compound, space group, system, method, remark, result, measured
triclinic Sn14Al27AgTe14, P1, -, HSEsol, -, computed band-gap energy (incl. SOC) 0.60 eV; mass density 4.31 g/cm3; ΔE vs. competing phases 90 meV/atom, -
triclinic LiMg7IO32S7, P1, -, r2SCAN0, -, computed band-gap energy 4.83 eV, -
triclinic Sc7PtPdBi7Sr16O48, P1, -, r²SCAN, -, computed band-gap energy 0.85 eV, -
monoclinic PtNi3, P2/m, -, r²SCAN, -, maximum magnetic moment on an individual atom 0.92 μB; saturation magnetization 0.68 T; abs((N_↑ − N_↓)/(N_↑ + N_↓)) at EF 68 %; E(lowest non-FM order) − E(FM) 17 meV per magnetic atom, Ni0.75Pt0.25 (alloy): saturation moment per atom 0.44 μB
PmCd2F7, P-1, start: r²SCAN, G0W0 from r2SCAN, 4f levels left out, "lowest direct Eg^QP (G0W0 from r2SCAN) 6.96 eV; energy difference between the lowest direct and fundamental quasiparticle gaps (G₀W₀, r²SCAN starting point) 0.11 eV", -
Ba12Sr4Ca7Mo8O45(BO3), P1, -, HSE06, -, average volume per atom 14.6 Å³ per atom, -
trigonal TlNi2GeO7As, P31c, -, r2SCAN+U+rVV10, -, computed min. direct gap 3.15 eV, -
hexagonal CuCa3AsSe2, P63/mmc, -, HSE06, -, computed min. direct gap 2.03 eV; computed band-gap energy (incl. SOC) 0.98 eV, -
Hf3Pt2CuIn2Sb, I-4m2, -, r²SCAN, -, magnetization M 0.00 μB per atom, -
tetragonal Cu4Te2BrCl, I-42m, "(112)-oriented surface, slab: large", r²SCAN, -, Ead of H using r²SCAN 0.13 eV; OOH adsorption energy (r2SCAN) 4.29 eV; difference in adsorption energy (H minus OOH) at the r2SCAN level -4.16 eV, -
cubic Sn16In16O55Se, P-43m, -, HSE06, -, computed band-gap energy (incl. SOC) 2.02 eV, -
orthorhombic AlNi, Pnma, -, r²SCAN, -, magnetization M 0.00 μB per atom, -